Simulation summary

bulk hexagonal (wurtzite) Al₀.₆₇Sc₀.₃₃N (ordered alloy with zigzag chains of the rarer cation, at +1% biaxial strain in its (0001) plane) was studied in PBEsol on r2SCAN+rVV10 geometries (remark: not checked against measurements), where its optical permittivity normal to (0001) equals 5.75.